Calculated properties

| compound | case | theory | remark | core-level Sn 3d binding-energy shift (relative to Sn on Ga's site at charge +1) [eV] | initial-state part of the Sn 3d shift (relative to Sn on Ga's site at charge +1) [eV] | final-state (screening) part of the Sn 3d shift (relative to Sn on Ga's site at charge +1) [eV] |
|---|---|---|---|---|---|---|
| gallium arsenide | pair made of Si incorporated on the As sublattice and Sn incorporated on the Ga sublattice, charge 0, atom: Sn with 1 Si at 2.53 Å and 3 As at 2.61 Å, part of the defect | r2SCAN ΔSCF | such values missed their lab check, which had only other elements; one k-point can split like atoms by about 0.3 eV | -0.57 | -0.57 | 0.00 |